FeB-type manganese monoboride(001) surface (Pnma), slab thickness = 6.1 Å
functional: GGA-PBEsol
net magnetic moment μ: 0.79 μB per atom

NiW, film with its surfaces parallel to the (110) planes, approx. thickness 9 Å, Mn instead of the outermost W
functional: GGA-PBE
net magnetic moment μ: 0.72 μB per atom

Li6VBr4Cl4 (I4/mmm)
functional: r²SCAN
net magnetic moment μ: 0.20 μB per atom

vanadium(IV) oxide (VO2), film with its surfaces parallel to the (100) planes, around 9 Å in thickness
functional: GGA-PBEsol
net magnetic moment μ: 0.33 μB per atom

C38-type manganese aluminum germanide(001) surface, slab thickness = 5.8 Å
functional: GGA-PBE
net magnetic moment μ: 0.77 μB per atom

CoCu3 (Cmcm), (001) surface, 7.0 Å film
functional: r²SCAN
net magnetic moment μ: 0.47 μB per atom

alpha-Sr2VO4 (I4/mmm), (001) surface, 6.3 Å film
functional: r2SCAN+rVV10
net magnetic moment μ: 0.14 μB per atom

CrTaSe4 (Pmn2_1)
functional: GGA-PBE
net magnetic moment μ: 0.47 μB per atom

NiFe, (110) film, about 10 Å thick, with Mn for the outermost Fe
functional: GGA-PBEsol
net magnetic moment μ: 1.82 μB per atom

Sr2WCrO6 (P4/mmm)
functional: GGA-PBE
net magnetic moment μ: 0.24 μB per atom

sodium lanthanum oxide (NaLaO2), film with its surfaces parallel to the (110) planes, approx. thickness 8 Å, Sm instead of the outermost La
functional: GGA-PBE
net magnetic moment μ: 0.50 μB per atom

L10 CoNi(110) surface (P4/mmm), slab thickness = 8.6 Å
functional: GGA-PBEsol
net magnetic moment μ: 1.22 μB per atom

MnFeNi(110) surface (I4mm), slab thickness = 3.4 Å
functional: GGA-PBEsol
net magnetic moment μ: 2.41 μB per atom

Ti2WVO8 (Cm)
functional: r²SCAN
net magnetic moment μ: 0.20 μB per atom

MnCoPb(11-20) surface (P6_3/mmc), slab thickness = 6.7 Å
functional: GGA-PBE
net magnetic moment μ: 1.65 μB per atom

iron monoboride (FeB) (Pnma), (001) surface, slab thickness = 5.9 Å
functional: GGA-PBEsol
net magnetic moment μ: 0.86 μB per atom